DFT results

an O vacancy with 2 N in place of 2 O beside it near the interface of amorphous HfO2 on amorphous In2O3, 5.4 Å into the amorphous HfO2 from interface 1; TASK (remark: one site in one model; shallow levels aren't counted; involves a charge at which two N have bonded as N2 or its anion; the defect moves or rebonds away from this site; a nearby site is lower; a lower state of another sort isn't counted; includes a wider rearrangement of the stack; its depth differs with its charge); stable charge state at the VBM of amorphous In2O3: 6 e